Q: What does r2SCAN+rVV10 give for SnThLiP3 [#164]?
A: The magnetic moment per atom is 0.00 μ_B/atom.

Q: What does r2SCAN give for Ga3Fe2 [#164] (remark: the magnetic order is undecided)?
A: The magnetic moment per atom is 0.00 μ_B/atom.

Q: What does r2SCAN give for CaLi2C3 [#139]?
A: The magnetic moment per atom is 0.00 μ_B/atom.

Task: estimate the r2SCAN+rVV10 result for thallous hexafluorophosphate (TlPF6) [#148].
Answer: magnetic moment per atom 0.00 μ_B/atom

Q: What does r2SCAN give for BeZn7TeSe7 [#156]?
A: The magnetic moment per atom is 0.00 μ_B/atom.

Q: What does r2SCAN give for Li2Ba4(O2)5 [P21/c]?
A: The magnetic moment per atom is 0.00 μ_B/atom.

Q: What does PBEsol give for GaHfGe [#63]?
A: The magnetic moment per atom is 0.00 μ_B/atom.

Task: estimate the r2SCAN result for ZnMn2B2 [#65].
Answer: magnetic moment per atom 1.14 μ_B/atom